Relaxed structures from a DFT study of the reaction Ge-Se + NH3 → Ge-NH2 + H-Se of one molecule with one Ge-Se bond in amorphous GeSe2

They can include metastable forms, forms that only their symmetry keeps from distorting, and reference structures, such as a clean host or a free molecule. Many lattices were held, and may come from another functional. Learned potentials proposed many of the starting structures, and made any amorphous part.

A cell of the film with the gas or its products, at a minimum along the reaction's path (34 Ge, 3 H, 1 N and 68 Se atoms), relaxed in r2SCAN+rVV10:
106
Lattice="14.4688 0.1733 -0.3084 0.1747 14.6776 0.3222 -0.3135 0.3205 15.156" pbc="T T T"
Ge 10.177 3.665 0.004
Ge 1.594 3.296 0.243
Se 0.79 5.548 0.372
Se 4.214 7.567 0.414
Se 11.634 8.831 0.513
Ge 2.547 9.243 0.491
Se 6.303 12.24 0.554
Se 12.19 4.699 0.768
Ge 4.88 14.158 0.89
Ge 0.082 0.783 1.075
Ge 6.838 2.8 1.149
Se 10.928 12.899 1.399
Se 8.344 9.992 1.474
Se 0.524 13.083 1.525
Se 12.456 1.495 1.79
Se 9.12 2.727 1.895
Se 6.084 4.967 1.927
Se 5.612 1.082 2.158
Se 1.693 2.059 2.266
Ge 10.206 8.653 2.418
Se 1.489 9.493 2.612
Se 9.377 6.497 2.812
Ge 9.472 11.727 2.825
Ge 11.531 5.492 2.889
Se 3.861 13.205 2.937
Se 5.374 9.522 2.99
Ge 5.84 11.917 3.01
Se 13.287 7.055 3.137
Ge 11.932 14.186 3.128
Se 7.873 13.134 3.735
Ge 3.287 9.559 4.141
Ge 6.146 4.423 4.237
Se 10.543 10.114 4.256
Se 10.174 0.31 4.401
Se 13.397 13.047 4.598
Se 11.496 3.91 4.666
Se 7.315 2.423 4.814
Se 3.959 3.832 5.028
N 5.919 11.564 5.278
Se 14.288 9.636 5.448
H 6.835 11.135 5.419
Ge 13.246 7.51 5.472
Se 2.613 11.449 5.478
Se 7.005 6.256 5.604
Se 3.441 7.668 5.552
H 5.219 10.953 5.696
H 5.913 12.433 5.821
Ge 5.276 2.136 6.016
Ge 11.827 13.861 6.209
Se 4.477 14.646 6.195
Ge 10.571 5.264 6.404
Se 11.056 7.568 6.374
Ge 1.509 8.176 6.851
Se 10.68 11.899 7.013
Se 8.293 5.09 7.129
Se 0.29 6.162 7.205
Se 12.653 0.639 7.396
Ge 2.995 11.237 7.837
Se 2 2.249 7.915
Ge 10.532 1.775 8.046
Se 5.932 2.627 8.222
Se 11.77 4.106 8.176
Ge 3.256 14.811 8.236
Se 1.581 13.124 8.256
Se 5.278 11.094 8.581
Se 3.76 5.729 8.855
Se 2.135 9.27 8.86
Se 12.731 9.39 8.9
Ge 3.819 3.355 9.016
Se 8.017 14.112 9.039
Ge 9.733 12.437 9.119
Se 8.779 10.382 9.827
Ge 6.022 12.983 9.856
Se 9.832 6.98 10.14
Se 4.351 14.569 10.336
Se 11.17 1.367 10.393
Ge 11.148 5.04 10.423
Se 11.574 13.003 10.529
Ge 11.953 7.949 10.609
Ge 12.768 10.956 10.685
Se 7.849 3.519 10.809
Se 13.197 5.998 11.13
Ge 3.773 5.502 11.241
Se 3.66 3.134 11.371
Se 0.491 11.612 11.424
Ge 10.085 3.088 11.507
Ge 8.147 11.068 12.02
Se 2.119 6.938 12.121
Se 6.155 12.303 12.121
Se 11.911 9.512 12.38
Se 5.66 6.338 12.462
Ge 7.183 4.563 12.84
Se 7.976 9.004 13.195
Se 9.719 12.188 13.458
Se 10.513 2.265 13.673
Ge 0.617 11.337 13.77
Se 3.224 0.526 13.976
Se 6.467 2.642 13.985
Se 8.884 5.778 13.971
Se -0.158 2.206 14.134
Ge 2.528 6.314 14.412
Se 0.252 9.049 14.419
Se 13.471 13.011 14.441
Se 3.41 4.108 14.488
Ge 9.458 10.168 14.615
Se 2.817 11.623 14.592

A cell of the film with the gas or its products, at a minimum along the reaction's path (34 Ge, 3 H, 1 N and 68 Se atoms), relaxed in r2SCAN+rVV10:
106
Lattice="14.4688 0.1733 -0.3084 0.1747 14.6776 0.3222 -0.3135 0.3205 15.156" pbc="T T T"
Ge 10.192 3.717 0.126
Ge 1.597 3.429 0.282
Ge 2.575 9.256 0.435
Se 0.891 5.717 0.452
Se 6.371 12.797 0.511
Se 11.68 9.291 0.712
Ge 14.453 1.152 0.835
Ge 4.637 14.49 0.856
Se 12.098 4.913 0.965
Ge 6.849 2.884 1.164
Se 8.268 10.344 1.525
Se 0.342 13.253 1.549
Se 10.732 13.21 1.581
Se 9.103 2.681 1.944
Se 6.183 5.061 1.947
Se 12.471 1.706 2.042
Se 5.397 1.352 2.155
Se 1.681 2.182 2.29
Ge 10.134 9.027 2.512
Se 1.553 9.205 2.591
Se 9.228 6.877 2.752
Ge 5.921 12.565 2.817
Se 3.714 13.381 2.844
Ge 11.318 5.759 3.038
H 5.572 10.157 3.01
Ge 9.265 12.071 3.041
Se 5.177 7.857 3.329
Ge 11.914 14.364 3.291
Se 13.125 7.244 3.423
N 6.181 10.858 3.429
Se 7.719 13.51 4.093
Ge 6.207 4.481 4.271
Ge 3.164 8.784 4.252
Se 10.338 10.413 4.426
H 6.071 10.825 4.443
H 5.859 8.259 4.584
Se 13.444 13.152 4.64
Se 10.275 0.458 4.681
Se 7.428 2.503 4.814
Se 11.132 4.126 4.762
Se 4.045 3.792 5.049
Se 3.068 10.948 5.262
Se 2.689 7.032 5.702
Se 14.162 9.784 5.692
Se 7.005 6.25 5.761
Ge 12.953 7.737 5.752
Ge 5.418 2.126 6.023
Se 4.834 14.575 6.193
Ge 12.006 13.98 6.37
Se 10.697 7.765 6.465
Ge 10.421 5.422 6.634
Ge 1.239 8.194 7.151
Se 10.853 12.011 7.166
Se 8.192 5.085 7.379
Se 14.239 6.574 7.411
Se 12.88 0.749 7.538
Ge 3.306 11.075 7.626
Se 2.117 2.075 7.865
Se 5.66 11.36 7.921
Se 1.836 12.946 7.907
Ge 3.452 14.674 8.123
Ge 10.732 1.854 8.175
Se 5.998 2.54 8.275
Se 11.794 4.297 8.312
Se 3.763 5.623 8.824
Se 2.403 9.277 8.913
Ge 3.865 3.249 9.008
Se 12.896 9.422 9.097
Ge 9.9 12.466 9.289
Se 8.125 14.067 9.433
Ge 6.098 12.788 9.787
Se 9.026 10.344 9.882
Se 9.878 7.106 10.318
Se 4.404 14.345 10.283
Se 11.403 1.499 10.521
Ge 11.175 5.153 10.601
Se 11.746 13.119 10.636
Ge 12.001 8.071 10.827
Ge 12.906 11.072 10.794
Se 7.962 3.434 10.862
Ge 3.816 5.416 11.203
Se 3.692 3.052 11.367
Se 13.186 6.099 11.411
Se 0.639 11.731 11.474
Ge 10.196 3.141 11.633
Se 5.953 11.685 11.878
Se 2.138 6.864 12.033
Ge 8.183 10.969 12.025
Se 5.711 6.297 12.39
Se 11.943 9.728 12.519
Ge 7.213 4.519 12.844
Se 8.2 9.043 13.401
Se 9.504 12.433 13.409
Se 10.57 2.315 13.81
Ge 0.635 11.486 13.818
Se 2.922 0.683 13.932
Se 14.153 2.641 13.924
Se 6.475 2.632 14.02
Se 8.846 5.762 14.04
Ge 2.564 6.365 14.344
Se 0.255 9.173 14.385
Se 13.432 13.165 14.392
Se 3.415 4.161 14.487
Ge 9.466 10.517 14.765
Se 2.781 11.751 14.764
Se 4.025 8.043 15.228

A cell of the film after the reaction (34 Ge, 3 H, 1 N and 68 Se atoms), relaxed in r2SCAN+rVV10:
106
Lattice="14.4688 0.1733 -0.3084 0.1747 14.6776 0.3222 -0.3135 0.3205 15.156" pbc="T T T"
Ge 10.135 3.635 0.242
Ge 1.339 3.495 0.327
Se 0.632 5.798 0.383
Se 4.19 7.733 0.358
Se 7.053 14.202 0.445
Se 11.761 8.746 0.605
Ge 2.526 9.378 0.613
Ge 4.638 0.307 0.688
N 6.356 11.063 0.766
Ge 14.238 1.142 0.888
Se 12.246 4.519 1.013
H 5.728 10.296 1.003
Ge 6.7 3.263 1.424
Se 10.596 12.813 1.555
Se 0.331 13.272 1.592
Se 8.457 9.535 1.687
Ge 6.281 12.539 1.878
Se 12.135 1.443 2.013
Se 8.959 2.826 2.134
Se 6.179 5.467 2.219
Se 5.114 1.874 2.44
Se 1.293 2.332 2.405
Ge 10.441 8.468 2.577
Se 4.166 13.225 2.591
Se 1.571 9.448 2.781
Ge 9.381 11.408 3.008
Se 9.615 6.346 3.077
Ge 11.724 5.295 3.187
Se 5.48 8.93 3.322
Ge 11.654 14.079 3.292
Se 13.531 6.811 3.438
Se 7.436 12.283 3.969
H 6.117 10 4.134
Ge 3.363 9.341 4.324
Se 10.727 9.999 4.384
Ge 6.266 4.808 4.519
Se 13.164 13.007 4.766
Se 7.504 2.805 4.95
Se 10.023 14.808 4.86
Se 11.567 3.752 4.994
Se 4.146 4.098 5.402
Se 2.97 11.416 5.39
Se 14.361 9.597 5.646
Ge 13.386 7.436 5.736
Se 3.369 7.517 5.789
Se 7.216 6.604 5.863
Ge 5.528 2.334 6.192
Se 4.961 14.776 6.3
Ge 11.57 13.819 6.365
Se 11.178 7.52 6.57
Ge 10.655 5.228 6.656
Ge 1.578 8.226 7.15
Se 10.433 11.874 7.217
Se 8.364 5.296 7.39
Se 12.403 0.626 7.514
Se 0.367 6.24 7.649
Ge 3.303 11.323 7.732
Se 2.3 2.272 8.01
Se 5.667 11.543 7.991
Se 1.908 13.215 8.141
Ge 10.341 1.856 8.187
Ge 3.615 14.859 8.274
Se 6.156 2.642 8.449
Se 11.801 4.045 8.45
Se 3.974 5.813 8.966
Se 2.378 9.508 8.985
Se 12.923 9.288 9.1
Ge 4.049 3.436 9.164
Ge 9.824 12.308 9.46
Se 8.167 13.965 9.924
Se 8.945 10.184 9.995
Ge 6.074 12.785 9.977
Se 9.932 6.946 10.361
Se 10.853 1.278 10.548
Se 4.513 14.476 10.463
Ge 11.196 4.976 10.691
Se 11.757 12.932 10.689
Ge 12.058 7.894 10.822
Ge 12.939 10.904 10.825
Se 7.798 3.742 11.068
Ge 3.849 5.62 11.348
Se 13.25 5.925 11.405
Se 3.76 3.254 11.511
Se 0.649 11.614 11.507
Ge 9.988 3.076 11.737
Se 5.82 11.482 11.959
Se 2.12 7.037 12.132
Ge 8.047 10.746 12.122
Se 11.993 9.531 12.532
Se 5.647 6.597 12.61
Ge 7.213 4.874 13.068
Se 8.048 8.728 13.358
Se 9.386 12.047 13.646
Se 10.299 2.177 13.898
Ge 0.617 11.5 13.858
Se 13.974 2.602 13.958
Se 2.886 1.034 14.194
Se 9.06 5.858 14.208
Se 6.357 3.052 14.261
Se 13.414 13.173 14.437
Ge 2.423 6.444 14.457
Se 0.246 9.231 14.539
Se 3.188 4.188 14.595
Ge 9.468 9.972 14.774
Se 2.747 11.822 14.799
H 5.896 11.693 14.959

A cell of the film after the gas was taken out (34 Ge and 68 Se atoms), relaxed in r2SCAN+rVV10:
102
Lattice="14.4688 0.1733 -0.3084 0.1747 14.6776 0.3222 -0.3135 0.3205 15.156" pbc="T T T"
Ge 10.228 3.654 -0.007
Ge 1.547 3.203 0.287
Se 0.797 5.474 0.446
Se 4.179 7.523 0.508
Se 11.614 9.011 0.535
Ge 2.493 9.175 0.549
Se 6.389 12.453 0.491
Ge 14.41 0.878 0.802
Se 12.245 4.686 0.766
Ge 4.846 14.352 0.877
Ge 6.878 2.868 1.161
Se 8.24 9.909 1.489
Se 10.358 13.05 1.5
Se 0.351 12.996 1.551
Se 12.279 1.436 1.754
Se 9.151 2.789 1.909
Se 6.129 5.052 1.865
Se 5.702 1.118 2.189
Se 1.584 1.945 2.308
Ge 10.189 8.687 2.419
Se 1.425 9.484 2.646
Ge 5.674 11.94 2.674
Se 9.432 6.495 2.757
Se 3.761 13.273 2.812
Ge 11.595 5.513 2.883
Se 5.314 9.593 3.002
Ge 9.151 11.665 2.99
Se 13.33 7.105 3.142
Ge 11.646 14.184 3.151
Ge 3.247 9.623 4.145
Ge 6.191 4.579 4.198
Se 10.457 10.118 4.284
Se 7.388 12.558 4.257
Se 9.958 0.233 4.508
Se 13.204 13.019 4.501
Se 7.37 2.585 4.744
Se 11.557 3.935 4.665
Se 4.009 3.976 4.993
Se 2.642 11.555 5.385
Ge 13.317 7.564 5.484
Se 3.473 7.74 5.545
Se 14.331 9.704 5.486
Se 7.084 6.398 5.574
Ge 5.339 2.27 5.958
Ge 11.736 13.827 6.215
Se 4.721 14.728 6.15
Ge 10.636 5.3 6.398
Se 11.125 7.6 6.38
Ge 1.58 8.27 6.883
Se 8.339 5.183 7.089
Se 10.675 11.842 7.066
Se 0.372 6.249 7.241
Se 12.601 0.627 7.351
Ge 3.174 11.336 7.686
Se 5.555 11.517 7.821
Ge 10.498 1.834 7.941
Se 2.161 2.277 7.894
Se 6.032 2.757 8.161
Se 11.818 4.12 8.172
Ge 3.483 14.869 8.184
Se 1.796 13.198 8.254
Se 2.289 9.437 8.834
Se 3.804 5.808 8.92
Ge 3.931 3.433 9.007
Se 12.887 9.28 8.965
Ge 9.865 12.324 9.239
Se 8.18 13.999 9.504
Ge 6.082 12.832 9.733
Se 8.932 10.226 9.811
Se 9.877 6.952 10.15
Se 11.012 1.298 10.306
Se 4.58 14.56 10.283
Ge 11.168 4.994 10.431
Se 11.76 12.932 10.543
Ge 11.994 7.899 10.673
Ge 12.905 10.879 10.711
Se 7.813 3.573 10.823
Se 13.195 5.93 11.229
Ge 3.806 5.511 11.299
Se 3.766 3.139 11.355
Ge 10.045 3.054 11.476
Se 0.628 11.499 11.472
Se 5.862 11.668 11.789
Ge 8.058 10.853 11.933
Se 2.114 6.877 12.211
Se 11.929 9.512 12.405
Se 5.656 6.372 12.557
Ge 7.213 4.617 12.869
Se 8.024 8.883 13.252
Se 9.425 12.219 13.381
Se 10.514 2.241 13.645
Ge 0.583 11.267 13.817
Se 3.223 0.644 13.926
Se 6.506 2.688 14.008
Se 8.971 5.782 13.961
Se -0.237 2.141 14.178
Se 13.36 12.9 14.438
Se 3.372 3.984 14.534
Ge 2.544 6.223 14.497
Se 0.219 8.976 14.456
Ge 9.379 10.237 14.633
Se 2.766 11.564 14.661
